Q: What does r2SCAN give for SrMgRh (P-62m)?
A: The modulus of the magnesium nuclear quadrupole coupling e²Qq/h is 3.57 MHz and the highest Mg NQR frequency is 1.07 MHz.

Q: What does r2SCAN give for Ti$_2$Co$_2$Sn (Cmmm)?
A: The modulus of the cobalt nuclear quadrupole coupling e²Qq/h is 70.1 MHz, the highest Co NQR frequency is 15.0 MHz, the principal EFG component V$_{zz}$ at the Sn site is -23.4 ×10²¹ V/m² and the quadrupole asymmetry parameter for tin is 0.44.

Task: estimate the r2SCAN+rVV10 result for K$_2$CaCl$_4$ (Pbam).
Answer: modulus of the calcium nuclear quadrupole coupling e²Qq/h 1.90 MHz and highest Ca NQR frequency 0.370 MHz

Q: What does r2SCAN give for Zr$_2$N (I4$_1$/amd)?
A: The modulus of the nitrogen nuclear quadrupole coupling e²Qq/h is 0.190 MHz and the highest N NQR frequency is 0.143 MHz.